First-principles data

crystal  space group  system  functional  result
O11 Zr6(100) surface  Pmm2, no. 25  Zr$_3$O$_5$ termination above Zr$_3$O$_6$, from the bulk band edges  HSE  electron affinity χ 2.34 eV
As4 Mg1  P4$_1$2$_1$2, no. 92  substitutional O impurity at the As site, site 8b at 0.02 0.9 0.13  r2SCAN with HSE06 band edges  ZPL energy for electron capture by the 0 charge state 0.76 eV; relaxation energy for electron capture in charge state 0 0.19 eV; avg. phonon energy (e⁻ capture at q = 0) 22 meV; Huang–Rhys factor (lower bound) for electron capture in the 0 charge state 8.5; classical ΔE$_b$ for nonradiative electron capture at charge 0 0.44 eV; peak emission energy E$_{em}$ for electron capture at charge 0 (if radiative) 0.57 eV